Calculated properties

rev-vdW-DF2 gives TiSn₂S₂Se₄ (space group C2/m) a ΔEf of -0.61 eV per atom.